First-principles data

Q: What does r²SCAN give for orthorhombic AcAs2Ni2 (space group Pnma) (face: (1 0 0), rich: Ac)?
A: The (100) surface energy γ for the lowest-energy termination at the actinium-rich limit is 0.86 J/m2 and the Φ of the (100) surface (lowest-energy termination, Ac-rich limit) is 3.54 eV.